Simulation summary

r2SCAN + T-matrix and Boltzmann transport gives a Sn-on-C substitution (SnC) in 4H-silicon carbide in P63mc (polytype 4H, site C_h, q = +1, unpaired electrons: 1, carrier scattering excluded, direction-averaged) (remark: this method missed its lab check on dopants that give free carriers; the defect's scattering is probably a little low; leaves out scattering by the defect's spin or reorientation; rough, as its electronic state depends on the k-points) a lattice heat conductivity for 1 × 10¹⁷ defects per cubic centimetre at 300 K of 422 W m-1 K-1, a κph (T = 300 K, n_def = 1 × 10¹⁸ cm⁻³) of 385 W m-1 K-1, a phonon thermal conductivity at 300 K and a defect density of 1 × 10¹⁹ cm⁻³ of 276 W m-1 K-1 and a lattice thermal conductivity at 300 K for a defect concentration of 1 × 10²⁰ cm⁻³ of 121 W m-1 K-1.